Simulation summary

When the aqueous Ge(OSiH3)3-SiH3 + HO2⁻ reaction (oxidation at the Ge–Si bond, cluster model of SiGe under native oxide) (multistep oxidation in 1 M etchant with 3 extra explicit solvent waters) is calculated with ωB97M-V/SMD//B3LYP-D4 (remark: this method missed its lab check; another path, with a much lower barrier, may be taken instead; ωB97M-V's barriers for Ge and SiGe are far above those from measured etch rates), the gas-phase ΔEel part of the activation Gibbs energy at 25 °C is 70.4 kJ mol⁻¹, the continuum solvation component of the Gibbs free energy barrier at 25 °C is -13.3 kJ mol⁻¹, the zero-point component ΔE_ZPE of the Gibbs activation energy at 25 °C is -5.8 kJ mol⁻¹, the thermal enthalpy term in the activation free energy at 25 °C is 0.2 kJ mol⁻¹ and the −TΔ‡S (25 °C) is 0.2 kJ mol⁻¹. We ran ωB97M-V/SMD//B3LYP-D4 on the aqueous cleavage of the Si-H bond of Si(OSiH3)(SiH3)2-H (a cluster model of silicon's native oxide) by water (extra explicit H2O: 3, medium: pure water, mechanism: associative) (remark: this method missed its lab check) and found that its gas-phase ΔEel part of the activation Gibbs energy at 25 °C is 75.6 kJ mol⁻¹, its continuum solvation component of the Gibbs free energy barrier at 25 °C is -21.2 kJ mol⁻¹, its zero-point component ΔE_ZPE of the Gibbs activation energy at 25 °C is -6.8 kJ mol⁻¹, its thermal enthalpy term in the activation free energy at 25 °C is -1.7 kJ mol⁻¹ and its −TΔ‡S (25 °C) is 48.0 kJ mol⁻¹. We ran ωB97M-V/SMD//B3LYP-D4 on aqueous-phase Si-N cleavage by HF + HCl in Si(NH2)3-NH2 (SiN cluster model) (1 M pre-complexed etchant, +3 explicit H2O, associative route) (remark: this method missed its lab check; ωB97M-V's Si-N barriers are far below those from measured etch rates) and found that its gas-phase ΔEel part of the activation Gibbs energy at 25 °C is 50.6 kJ mol⁻¹, its continuum solvation component of the Gibbs free energy barrier at 25 °C is 16.1 kJ mol⁻¹, its zero-point component ΔE_ZPE of the Gibbs activation energy at 25 °C is -17.8 kJ mol⁻¹, its thermal enthalpy term in the activation free energy at 25 °C is 4.8 kJ mol⁻¹ and its −TΔ‡S (25 °C) is -12.4 kJ mol⁻¹. We ran ωB97M-V/SMD//B3LYP-D4 on the aqueous cleavage of the Si-O bond of Si(OSiH3)3-OH (a cluster model of SiO2) by HF with H3O⁺ (3 further explicit waters, etchant at 1 mol/L, its parts already together, associative path) (remark: this method missed its lab check) and found that its gas-phase ΔEel part of the activation Gibbs energy at 25 °C is -24.0 kJ mol⁻¹, its continuum solvation component of the Gibbs free energy barrier at 25 °C is 18.3 kJ mol⁻¹, its zero-point component ΔE_ZPE of the Gibbs activation energy at 25 °C is 13.7 kJ mol⁻¹, its thermal enthalpy term in the activation free energy at 25 °C is -4.8 kJ mol⁻¹ and its −TΔ‡S (25 °C) is 68.7 kJ mol⁻¹. When aqueous-phase Zr–O bond scission in the ZrO2 cluster model Zr(OH)3-OZr(OH)3 by HO2⁻ without O–O cleavage in the anion (3 extra explicit H2O, [etchant] = 1 M, incoming ligand coordinates to the metal first) is calculated with ωB97M-V/SMD//B3LYP-D4 (remark: this method missed its lab check; the metal has fewer neighbors than in many solids, so may react far more easily than its film; the metal may hold too few waters; ωB97M-V's barriers on metals are below measured ones; forms with a further bridge, which can be much lower, were left out), the gas-phase ΔEel part of the activation Gibbs energy at 25 °C is -2.3 kJ mol⁻¹, the continuum solvation component of the Gibbs free energy barrier at 25 °C is 48.4 kJ mol⁻¹, the zero-point component ΔE_ZPE of the Gibbs activation energy at 25 °C is 3.8 kJ mol⁻¹, the thermal enthalpy term in the activation free energy at 25 °C is -2.8 kJ mol⁻¹ and the −TΔ‡S (25 °C) is 4.3 kJ mol⁻¹. When Ge-Ge bond cleavage by HF in the germanium cluster model GeH(GeH3)(OH)-GeH3 in water (1 M etchant, +3 explicit H2O, direct reaction, no adduct formed) is calculated with ωB97M-V/SMD//B3LYP-D4 (remark: this method missed its lab check; ωB97M-V's barriers for Ge and SiGe are far above those from measured etch rates), the gas-phase ΔEel part of the activation Gibbs energy at 25 °C is 126.9 kJ mol⁻¹, the continuum solvation component of the Gibbs free energy barrier at 25 °C is -32.4 kJ mol⁻¹, the zero-point component ΔE_ZPE of the Gibbs activation energy at 25 °C is -8.4 kJ mol⁻¹, the thermal enthalpy term in the activation free energy at 25 °C is 1.8 kJ mol⁻¹ and the −TΔ‡S (25 °C) is 46.4 kJ mol⁻¹. We ran ωB97M-V/SMD//B3LYP-D4 on the aqueous cleavage of the Si-O bond of Si(OSi(OH)3)2F-OSi(OH)3 (a cluster model of SiO2) by F⁻ (3 additional explicit water molecules, 1 M etchant, associative mechanism) (remark: this method missed its lab check) and found that its gas-phase ΔEel part of the activation Gibbs energy at 25 °C is 87.7 kJ mol⁻¹, its continuum solvation component of the Gibbs free energy barrier at 25 °C is -20.3 kJ mol⁻¹, its zero-point component ΔE_ZPE of the Gibbs activation energy at 25 °C is -0.7 kJ mol⁻¹, its thermal enthalpy term in the activation free energy at 25 °C is -0.2 kJ mol⁻¹ and its −TΔ‡S (25 °C) is 1.6 kJ mol⁻¹. When the aqueous cleavage of the Si-O bond of SiF3-OPO(OH)2 (a cluster model of phosphosilicate glass) by water (helped by H3PO4) (3 additional explicit water molecules, 1 M etchant, associative mechanism) is calculated with ωB97M-V/SMD//B3LYP-D4 (remark: this method missed its lab check), the gas-phase ΔEel part of the activation Gibbs energy at 25 °C is 28.8 kJ mol⁻¹, the continuum solvation component of the Gibbs free energy barrier at 25 °C is -8.3 kJ mol⁻¹, the zero-point component ΔE_ZPE of the Gibbs activation energy at 25 °C is 1.8 kJ mol⁻¹, the thermal enthalpy term in the activation free energy at 25 °C is -2.1 kJ mol⁻¹ and the −TΔ‡S (25 °C) is 4.2 kJ mol⁻¹. We ran ωB97M-V/SMD//B3LYP-D4 on the aqueous-phase reaction of the [B(OH)2F-F]⁻ anion with water to break the B-F bond (3 further explicit waters, in pure water, dissociative path) (remark: this method missed its lab check) and found that its gas-phase ΔEel part of the activation Gibbs energy at 25 °C is -54.9 kJ mol⁻¹, its continuum solvation component of the Gibbs free energy barrier at 25 °C is 61.7 kJ mol⁻¹, its zero-point component ΔE_ZPE of the Gibbs activation energy at 25 °C is 8.5 kJ mol⁻¹, its thermal enthalpy term in the activation free energy at 25 °C is -2.1 kJ mol⁻¹ and its −TΔ‡S (25 °C) is 44.9 kJ mol⁻¹. When the aqueous cleavage of the Sn-O bond of Sn(OH)3-OGa(OH)2(H2O) (a cluster model of an oxide of In, Ga, Zn or Sn, such as IGZO or ITO) by OH⁻ (3 additional explicit water molecules, 1 M etchant, hydrolysis) is calculated with ωB97M-V/SMD//B3LYP-D4 (remark: this method missed its lab check; the metal has fewer neighbors than in many solids, so may react far more easily than its film; the metal may hold too few waters; ωB97M-V's barriers on metals are below measured ones; forms with a further bridge, which can be much lower, were left out), the gas-phase ΔEel part of the activation Gibbs energy at 25 °C is 50.6 kJ mol⁻¹, the continuum solvation component of the Gibbs free energy barrier at 25 °C is -9.4 kJ mol⁻¹, the zero-point component ΔE_ZPE of the Gibbs activation energy at 25 °C is 1.5 kJ mol⁻¹, the thermal enthalpy term in the activation free energy at 25 °C is -3.1 kJ mol⁻¹ and the −TΔ‡S (25 °C) is 6.3 kJ mol⁻¹. We ran ωB97M-V/SMD//B3LYP-D4 on the aqueous cleavage of the Si-H bond of Si(SiH3)(CH3)(OH)-H (a cluster model of silicon with carbon) by OH⁻ (3 further explicit waters, etchant at 1 mol/L, associative path) (remark: this method missed its lab check) and found that its gas-phase ΔEel part of the activation Gibbs energy at 25 °C is 50.4 kJ mol⁻¹, its continuum solvation component of the Gibbs free energy barrier at 25 °C is 3.3 kJ mol⁻¹, its zero-point component ΔE_ZPE of the Gibbs activation energy at 25 °C is -8.7 kJ mol⁻¹, its thermal enthalpy term in the activation free energy at 25 °C is -4.9 kJ mol⁻¹ and its −TΔ‡S (25 °C) is 13.6 kJ mol⁻¹. When the aqueous cleavage of the Sc-O bond of Sc(OH)F(H2O)-OSc(OH)2(H2O) (a cluster model of Sc2O3) by HF2⁻ (3 further explicit waters, etchant at 1 mol/L, a path on which the metal first binds the new group) is calculated with ωB97M-V/SMD//B3LYP-D4 (remark: this method missed its lab check; the metal has fewer neighbors than in many solids, so may react far more easily than its film; the metal may hold too few waters; ωB97M-V's barriers on metals are below measured ones; forms with a further bridge, which can be much lower, were left out), the gas-phase ΔEel part of the activation Gibbs energy at 25 °C is -42.0 kJ mol⁻¹, the continuum solvation component of the Gibbs free energy barrier at 25 °C is 96.0 kJ mol⁻¹, the zero-point component ΔE_ZPE of the Gibbs activation energy at 25 °C is -1.4 kJ mol⁻¹, the thermal enthalpy term in the activation free energy at 25 °C is -3.3 kJ mol⁻¹ and the −TΔ‡S (25 °C) is 6.5 kJ mol⁻¹. When acidic Si–C hydrolysis (cluster: SiF3-CH3, model for: low-k SiCOH, etchant: aq. H3O⁺) (6 additional explicit water molecules, 1 M etchant, associative mechanism) is calculated with ωB97M-V/SMD//B3LYP-D4 (remark: this method missed its lab check; probably too high, as the hydronium must stay beside the bond), the gas-phase ΔEel part of the activation Gibbs energy at 25 °C is 134.8 kJ mol⁻¹, the continuum solvation component of the Gibbs free energy barrier at 25 °C is -35.6 kJ mol⁻¹, the zero-point component ΔE_ZPE of the Gibbs activation energy at 25 °C is 0.9 kJ mol⁻¹, the thermal enthalpy term in the activation free energy at 25 °C is -3.0 kJ mol⁻¹ and the −TΔ‡S (25 °C) is 59.7 kJ mol⁻¹. We ran ωB97M-V/SMD//B3LYP-D4 on the hydrolysis of the Si-H bond of Si(GeH3)(SiH3)(OH)-H (SiGe cluster model) in water (direct reaction in pure water with 3 more waters included explicitly, no intermediate adduct) (remark: this method missed its lab check) and found that its gas-phase ΔEel part of the activation Gibbs energy at 25 °C is 99.8 kJ mol⁻¹, its continuum solvation component of the Gibbs free energy barrier at 25 °C is -28.5 kJ mol⁻¹, its zero-point component ΔE_ZPE of the Gibbs activation energy at 25 °C is -6.8 kJ mol⁻¹, its thermal enthalpy term in the activation free energy at 25 °C is -1.0 kJ mol⁻¹ and its −TΔ‡S (25 °C) is 44.8 kJ mol⁻¹. When the H2SO4-promoted aqueous-phase hydrolysis of the Si-O linkage in the Si(OH)2F-OSi(OH)3 cluster representing SiO2 (1 M pre-complexed etchant, +3 explicit H2O, associative route) is calculated with ωB97M-V/SMD//B3LYP-D4 (remark: this method missed its lab check), the gas-phase ΔEel part of the activation Gibbs energy at 25 °C is -57.7 kJ mol⁻¹, the continuum solvation component of the Gibbs free energy barrier at 25 °C is 47.1 kJ mol⁻¹, the zero-point component ΔE_ZPE of the Gibbs activation energy at 25 °C is 9.0 kJ mol⁻¹, the thermal enthalpy term in the activation free energy at 25 °C is -7.1 kJ mol⁻¹ and the −TΔ‡S (25 °C) is 72.0 kJ mol⁻¹. We ran ωB97M-V/SMD//B3LYP-D4 on Si–N bond rupture upon HF attack on the silicon nitride model compound Si(NHSiH3)(OH)2-NHSiH3 in aqueous media (3 additional explicit water molecules, 1 M etchant, associative mechanism) (remark: this method missed its lab check; another path, with a much lower barrier, may be taken instead; ωB97M-V's Si-N barriers are far below those from measured etch rates) and found that its gas-phase ΔEel part of the activation Gibbs energy at 25 °C is -24.6 kJ mol⁻¹, its continuum solvation component of the Gibbs free energy barrier at 25 °C is 9.3 kJ mol⁻¹, its zero-point component ΔE_ZPE of the Gibbs activation energy at 25 °C is 14.0 kJ mol⁻¹, its thermal enthalpy term in the activation free energy at 25 °C is -0.9 kJ mol⁻¹ and its −TΔ‡S (25 °C) is 54.5 kJ mol⁻¹. When the splitting of the silicon–fluorine bond of Si(SiH3)3–F (a cluster mimicking silicon etched with a halogen) by OH⁻ in water (1 further explicit water, etchant at 1 mol/L, associative path) is calculated with ωB97M-V/SMD//B3LYP-D4 (remark: this method missed its lab check; rough, as its top isn't a saddle; with so few waters the separated reactants lie too high, so the etchant seems too reactive), the gas-phase ΔEel part of the activation Gibbs energy at 25 °C is -82.5 kJ mol⁻¹, the continuum solvation component of the Gibbs free energy barrier at 25 °C is 61.5 kJ mol⁻¹, the zero-point component ΔE_ZPE of the Gibbs activation energy at 25 °C is 6.5 kJ mol⁻¹, the thermal enthalpy term in the activation free energy at 25 °C is 0.4 kJ mol⁻¹ and the −TΔ‡S (25 °C) is 42.5 kJ mol⁻¹. When the aqueous cleavage of the Si-O bond of Si(OPO(OH)2)(OSiH3)2-OSiH3 (a cluster model of SiO2) by water (extra explicit H2O: 3, medium: pure water, mechanism: associative) is calculated with ωB97M-V/SMD//B3LYP-D4 (remark: this method missed its lab check), the gas-phase ΔEel part of the activation Gibbs energy at 25 °C is 110.4 kJ mol⁻¹, the continuum solvation component of the Gibbs free energy barrier at 25 °C is -66.3 kJ mol⁻¹, the zero-point component ΔE_ZPE of the Gibbs activation energy at 25 °C is 6.2 kJ mol⁻¹, the thermal enthalpy term in the activation free energy at 25 °C is -5.6 kJ mol⁻¹ and the −TΔ‡S (25 °C) is 15.9 kJ mol⁻¹. When the aqueous cleavage of the Sn-O bond of Sn(OH)3-OSi(OH)3 (a cluster model of a silicate of Sn) by water (3 extra explicit H2O, pure water, hydrolysis reaction) is calculated with ωB97M-V/SMD//B3LYP-D4 (remark: this method missed its lab check; rough, as its top isn't a saddle; the metal has fewer neighbors than in many solids, so may react far more easily than its film; the metal may hold too few waters; ωB97M-V's barriers on metals are below measured ones; forms with a further bridge, which can be much lower, were left out), the gas-phase ΔEel part of the activation Gibbs energy at 25 °C is 39.7 kJ mol⁻¹, the continuum solvation component of the Gibbs free energy barrier at 25 °C is 0.5 kJ mol⁻¹, the zero-point component ΔE_ZPE of the Gibbs activation energy at 25 °C is 1.3 kJ mol⁻¹, the thermal enthalpy term in the activation free energy at 25 °C is -4.3 kJ mol⁻¹ and the −TΔ‡S (25 °C) is 8.6 kJ mol⁻¹. We ran ωB97M-V/SMD//B3LYP-D4 on the aqueous cleavage of the Si-O bond of Si(OH)2F-OSiH3 (a cluster model of SiO2) by water (helped by acetic acid) (3 additional explicit water molecules, 1 M etchant, associative mechanism) (remark: this method missed its lab check) and found that its gas-phase ΔEel part of the activation Gibbs energy at 25 °C is -19.7 kJ mol⁻¹, its continuum solvation component of the Gibbs free energy barrier at 25 °C is 3.9 kJ mol⁻¹, its zero-point component ΔE_ZPE of the Gibbs activation energy at 25 °C is 10.6 kJ mol⁻¹, its thermal enthalpy term in the activation free energy at 25 °C is -3.3 kJ mol⁻¹ and its −TΔ‡S (25 °C) is 61.3 kJ mol⁻¹. When the aqueous cleavage of the Si-O bond of Si(OCH3)2(CH2OC(O)(CH2CH2CH3))-OCH3 by OH⁻ (3 additional explicit water molecules, 1 M etchant, associative mechanism) is calculated with ωB97M-V/SMD//B3LYP-D4 (remark: this method missed its lab check), the gas-phase ΔEel part of the activation Gibbs energy at 25 °C is -51.9 kJ mol⁻¹, the continuum solvation component of the Gibbs free energy barrier at 25 °C is 28.7 kJ mol⁻¹, the zero-point component ΔE_ZPE of the Gibbs activation energy at 25 °C is 15.3 kJ mol⁻¹, the thermal enthalpy term in the activation free energy at 25 °C is -6.7 kJ mol⁻¹ and the −TΔ‡S (25 °C) is 73.3 kJ mol⁻¹. When the aqueous cleavage of the Si-F bond of Si(SiH3)3-F (a cluster model of silicon after a halogen's etch) by acid hydrolysis with H3O⁺ (no further explicit waters, etchant at 1 mol/L, direct path with no adduct) is calculated with ωB97M-V/SMD//B3LYP-D4 (remark: this method missed its lab check; with so few waters the separated reactants lie too high, so the etchant seems too reactive), the gas-phase ΔEel part of the activation Gibbs energy at 25 °C is -11.9 kJ mol⁻¹, the continuum solvation component of the Gibbs free energy barrier at 25 °C is 161.6 kJ mol⁻¹, the zero-point component ΔE_ZPE of the Gibbs activation energy at 25 °C is -1.5 kJ mol⁻¹, the thermal enthalpy term in the activation free energy at 25 °C is -0.7 kJ mol⁻¹ and the −TΔ‡S (25 °C) is 34.8 kJ mol⁻¹. When the aqueous oxidation of the Si-H bond of Si(OSiH3)3-H (a cluster model of silicon's native oxide) by H2O2 with H3O⁺ (3 extra explicit H2O, preassociated etchant at 1 mol/L, multistep oxidation) is calculated with ωB97M-V/SMD//B3LYP-D4 (remark: this method missed its lab check), the gas-phase ΔEel part of the activation Gibbs energy at 25 °C is 57.3 kJ mol⁻¹, the continuum solvation component of the Gibbs free energy barrier at 25 °C is 16.3 kJ mol⁻¹, the zero-point component ΔE_ZPE of the Gibbs activation energy at 25 °C is -4.9 kJ mol⁻¹, the thermal enthalpy term in the activation free energy at 25 °C is 0.3 kJ mol⁻¹ and the −TΔ‡S (25 °C) is 53.7 kJ mol⁻¹. We ran ωB97M-V/SMD//B3LYP-D4 on the aqueous cleavage of the Si-N bond of Si(NH2)3-N(SiH3)2 (a cluster model of silicon nitride) by HF2⁻ with NH4⁺ (3 further explicit waters, etchant at 1 mol/L, its parts already together, associative path) (remark: this method missed its lab check; probably overstates the barrier, as another protonated group would leave first; a lower path may exist; ωB97M-V's Si-N barriers are far below those from measured etch rates) and found that its gas-phase ΔEel part of the activation Gibbs energy at 25 °C is 115.6 kJ mol⁻¹, its continuum solvation component of the Gibbs free energy barrier at 25 °C is 4.4 kJ mol⁻¹, its zero-point component ΔE_ZPE of the Gibbs activation energy at 25 °C is -13.9 kJ mol⁻¹, its thermal enthalpy term in the activation free energy at 25 °C is 0.8 kJ mol⁻¹ and its −TΔ‡S (25 °C) is -3.8 kJ mol⁻¹. When Si–H bond cleavage in Si(OH)2F-H by OH⁻ in aqueous solution (3 additional explicit water molecules, 1 M etchant, associative mechanism) is calculated with ωB97M-V/SMD//B3LYP-D4 (remark: this method missed its lab check), the gas-phase ΔEel part of the activation Gibbs energy at 25 °C is 48.0 kJ mol⁻¹, the continuum solvation component of the Gibbs free energy barrier at 25 °C is 7.4 kJ mol⁻¹, the zero-point component ΔE_ZPE of the Gibbs activation energy at 25 °C is -10.8 kJ mol⁻¹, the thermal enthalpy term in the activation free energy at 25 °C is -2.2 kJ mol⁻¹ and the −TΔ‡S (25 °C) is 4.2 kJ mol⁻¹. We ran ωB97M-V/SMD//B3LYP-D4 on Si-Si bond cleavage by aqueous HF in the SiH2(OH)-Si(GeH3)3 cluster model of SiGe (3 additional explicit water molecules, 1 M etchant, associative mechanism) (remark: this method missed its lab check) and found that its gas-phase ΔEel part of the activation Gibbs energy at 25 °C is 24.8 kJ mol⁻¹, its continuum solvation component of the Gibbs free energy barrier at 25 °C is -26.8 kJ mol⁻¹, its zero-point component ΔE_ZPE of the Gibbs activation energy at 25 °C is 9.3 kJ mol⁻¹, its thermal enthalpy term in the activation free energy at 25 °C is -0.8 kJ mol⁻¹ and its −TΔ‡S (25 °C) is 54.9 kJ mol⁻¹. When aqueous Si-O bond rupture in the Si(NH2)2(OH)-OSiH3 cluster model of Si oxynitride with HF and H3O⁺ as co-reactants (1 M pre-complexed etchant, +3 explicit H2O, associative route) is calculated with ωB97M-V/SMD//B3LYP-D4 (remark: this method missed its lab check; probably overstates the barrier, as another protonated group would leave first), the gas-phase ΔEel part of the activation Gibbs energy at 25 °C is 21.6 kJ mol⁻¹, the continuum solvation component of the Gibbs free energy barrier at 25 °C is 11.9 kJ mol⁻¹, the zero-point component ΔE_ZPE of the Gibbs activation energy at 25 °C is -1.4 kJ mol⁻¹, the thermal enthalpy term in the activation free energy at 25 °C is -1.5 kJ mol⁻¹ and the −TΔ‡S (25 °C) is 4.0 kJ mol⁻¹. When the aqueous oxidation of the Si-Si bond of Si(SiH3)2(OH)-SiH3 (a cluster model of silicon) by H2O2 with H3O⁺ (3 extra waters included explicitly, relative to the preassociated etchant at 1 M, single-step oxidation path) is calculated with ωB97M-V/SMD//B3LYP-D4 (remark: this method missed its lab check), the gas-phase ΔEel part of the activation Gibbs energy at 25 °C is -1.3 kJ mol⁻¹, the continuum solvation component of the Gibbs free energy barrier at 25 °C is 70.5 kJ mol⁻¹, the zero-point component ΔE_ZPE of the Gibbs activation energy at 25 °C is -3.0 kJ mol⁻¹, the thermal enthalpy term in the activation free energy at 25 °C is 1.2 kJ mol⁻¹ and the −TΔ‡S (25 °C) is 51.1 kJ mol⁻¹. When Si-H oxidation in SiH(GeH3)2-H (SiGe model cluster) by CH3COOOH(aq) (oxidation by a one-step mechanism, 1 mol dm⁻³ etchant, 3 explicit water molecules added) is calculated with ωB97M-V/SMD//B3LYP-D4 (remark: this method missed its lab check; B3LYP-D4 and ωB97M-V disagree, so the saddle may be misplaced; probably too high, as this functional overestimates saddles with a long O-O bond), the gas-phase ΔEel part of the activation Gibbs energy at 25 °C is 112.1 kJ mol⁻¹, the continuum solvation component of the Gibbs free energy barrier at 25 °C is -13.8 kJ mol⁻¹, the zero-point component ΔE_ZPE of the Gibbs activation energy at 25 °C is -4.2 kJ mol⁻¹, the thermal enthalpy term in the activation free energy at 25 °C is 2.1 kJ mol⁻¹ and the −TΔ‡S (25 °C) is 48.2 kJ mol⁻¹. We ran ωB97M-V/SMD//B3LYP-D4 on the aqueous Ti(OH)3-OTi(OH)3 + H3PO4 reaction (Ti–O cleavage, TiO2 cluster model) (3 extra explicit H2O, [etchant] = 1 M, incoming ligand coordinates to the metal first) (remark: this method missed its lab check; rough, as its top isn't a saddle; B3LYP-D4 and ωB97M-V disagree, so the saddle may be misplaced; the metal has fewer neighbors than in many solids, so may react far more easily than its film; the metal may hold too few waters; ωB97M-V's barriers on metals are below measured ones; forms with a further bridge, which can be much lower, were left out) and found that its gas-phase ΔEel part of the activation Gibbs energy at 25 °C is 42.6 kJ mol⁻¹, its continuum solvation component of the Gibbs free energy barrier at 25 °C is 27.3 kJ mol⁻¹, its zero-point component ΔE_ZPE of the Gibbs activation energy at 25 °C is -13.5 kJ mol⁻¹, its thermal enthalpy term in the activation free energy at 25 °C is 1.5 kJ mol⁻¹ and its −TΔ‡S (25 °C) is -6.5 kJ mol⁻¹. We ran ωB97M-V/SMD//B3LYP-D4 on the aqueous oxidation of the Si-Si bond of SiH2F-SiH3 (a cluster model of silicon) by H2O2 (3 further explicit waters, etchant at 1 mol/L, multistep oxidation) (remark: this method missed its lab check) and found that its gas-phase ΔEel part of the activation Gibbs energy at 25 °C is 32.8 kJ mol⁻¹, its continuum solvation component of the Gibbs free energy barrier at 25 °C is 11.5 kJ mol⁻¹, its zero-point component ΔE_ZPE of the Gibbs activation energy at 25 °C is -1.6 kJ mol⁻¹, its thermal enthalpy term in the activation free energy at 25 °C is -2.2 kJ mol⁻¹ and its −TΔ‡S (25 °C) is 52.0 kJ mol⁻¹. We ran ωB97M-V/SMD//B3LYP-D4 on OH⁻-induced Si–Si bond breaking in water at a SiHF-Si edge position of the H-passivated Si10 cage mimicking Si(100) (3 additional explicit water molecules, 1 M etchant, associative mechanism) (remark: this method missed its lab check; rough, as its top isn't a saddle) and found that its gas-phase ΔEel part of the activation Gibbs energy at 25 °C is -96.7 kJ mol⁻¹, its continuum solvation component of the Gibbs free energy barrier at 25 °C is 65.9 kJ mol⁻¹, its zero-point component ΔE_ZPE of the Gibbs activation energy at 25 °C is 10.8 kJ mol⁻¹, its thermal enthalpy term in the activation free energy at 25 °C is -0.7 kJ mol⁻¹ and its −TΔ‡S (25 °C) is 58.2 kJ mol⁻¹.